NiKP (No. 139) was studied in GGA-PBEsol, where its formation energy equals -0.38 eV per atom.